Computed values

With DFT (r2SCAN), we obtain for Li$_2$Cu$_2$NpSe$_4$ in C2/m a hole mass (along b) of 0.33 m_e, a hole mass (at 2° from a) of 2.5 m_e and a hole mass (at 2° from the normal to the ab plane) of 40 m_e.

Calculations on marokite (CaMn$_2$O$_4$) with r²SCAN+U yield a hole mass (along a) of 2.4 m_e, a hole mass (along b) of 2.6 m_e and a hole mass (along c) of 9.8 m_e.

With DFT (r2SCAN), we obtain for Cu$_2$BeSiSe$_4$ in I-42m a hole mass (in the ab plane) of 0.66 m_e and a hole mass (along c) of 0.63 m_e.

With r²SCAN+U, we obtain for Li3V5O8 in C2/m a hole mass (along b) of 1.6 m_e, a hole mass (at 11° from the normal to the ab plane) of 3.3 m_e and a hole mass (at 11° from a) of 8.8 m_e.

Calculations on LiAc$_2$SbO$_6$ in C2/m with DFT (r2SCAN) yield a hole mass (at 12° from a) of 1.4 m_e, a hole mass (along b) of 1.6 m_e and a hole mass (at 12° from the normal to the ab plane) of 3.1 m_e.

Calculations on FrPuO4 in P4/mmm with DFT (r2SCAN) yield a hole mass (in the ab plane) of 3.9 m_e and a hole mass (along c) of 1.7 m_e.

Calculations on CaSn4Te5 in Immm with r²SCAN+rVV10 yield a hole mass (along b) of 0.062 m_e, a hole mass (along a) of 0.083 m_e and a hole mass (along c) of 0.20 m_e.

Calculations on KZnAs in P63/mmc with r²SCAN+rVV10 yield a hole mass (in the ab plane) of 0.27 m_e and a hole mass (along c) of 5.3 m_e.

With DFT (r2SCAN), we obtain for CuNbO$_3$ in R-3 a hole mass (in the ab plane) of 9.1 m_e and a hole mass (along c) of 9.5 m_e.

Calculations on SmMn(SeO3)2Cl in P-1 with r²SCAN+U yield a hole mass (at 9° from b) of 5.4 m_e and a hole mass (at 8° from [10−1]) of 14 m_e.

Calculations on BaPdPtO$_6$ in P312 with DFT (r2SCAN) yield a hole mass (in the ab plane) of 5.1 m_e.

With r²SCAN+U, we obtain for Mg14CoVO16 in Pmmm a hole mass (along c) of 25 m_e.

Calculations on Rb3Nd2TbTe6 in C2/m with r²SCAN+rVV10 yield a hole mass (along b) of 0.39 m_e, a hole mass (along a) of 0.39 m_e and a hole mass (normal to the ab plane) of 2.4 m_e.

Calculations on NaNb$_2$WO$_8$ in P-1 with r²SCAN+U yield a hole mass (at 7° from [11−1]) of 1.0 m_e, a hole mass (at 21° from [1−11]) of 6.9 m_e and a hole mass (at 19° from [011]) of 12 m_e.

With r²SCAN+rVV10, we obtain for SrCuPuSe$_3$ in Cmcm a hole mass (along c) of 0.51 m_e, a hole mass (along a) of 1.0 m_e and a hole mass (along b) of 4.2 m_e.

Calculations on K4Mg2SnGe in Amm2 with DFT (r2SCAN) yield a hole mass (along b) of 0.69 m_e, a hole mass (along a) of 1.0 m_e and a hole mass (along c) of 4.0 m_e.